Calculated properties

With RPBE on r2SCAN geometries, we obtain for the recoil ejection of SiF from the surface of H-terminated Si(111) (initially one H per surface Si) with 0.9 H atoms per nm² replaced by F (whole SiF group kicked along the outward surface normal, 3 Si–Si bonds to the surface, group's Si atom 1.63 Å below the topmost atom, 1.15 nm² cell, 0 K) (remark: the same calculation in r2SCAN missed its lab check on differences between elements' cohesive energies) an unrelaxed binding energy of SiF (cost of removal as a neutral unit, all atoms fixed) of 5.39 eV.